{"compound": "Ga3NP2", "space_group": "P3m1", "method": "r²SCAN", "cell parameter a [Å]": 3.648, "lattice parameter c [Å]": 17.91, "ρ [g/cm^3]": 4.586, "nearest-neighbor distance averaged over all atoms [Å]": 2.158}